DFT results

When orthorhombic V4HfTiO10 (Amm2) is calculated with TASK, the highest spin moment of any atom is 1.969 μ_B.